fcc Pd (111), d_slab = 11.2 Å; optB88-vdW; work function 5.53 eV [measured: work function 5.16 eV (single crystal, (111) face)]